SCAN+rVV10 predicts that monoclinic PdSnSe4 [No. 14] has an enthalpy of formation of -0.20 eV/atom.
r2SCAN+SOC gives B2AsN [R3m] an enthalpy of formation of 0.02 eV/atom.
DFT (PBEsol) predicts that tetragonal NiIn4 [No. 139] has an enthalpy of formation of -0.01 eV/atom.
PBEsol+D3(BJ) predicts that orthorhombic MgCdHgTe3 [No. 20] has an enthalpy of formation of -0.32 eV/atom.